DFT results

When Si: silicon with 2 B and 1 F added, and 1 Si removed, in charge state −1, structure 808b7a is calculated with PBEsol, the total energy change from the initial state is -0.18 eV.

We ran PBEsol on m-HfO2(−111) + 3 F + 3 H (structure 037287) and found that its total energy change from the initial state is -1.61 eV.

When SiC: 4H-SiC with 3 O added, structure e896e4 is calculated with PBEsol, the total energy change from the initial state is -0.14 eV.

When Cu: the Cu(111) surface with 2 Si and 2 H added, structure 0e8fc9 is calculated with PBEsol, the total energy change from the initial state is -1.40 eV.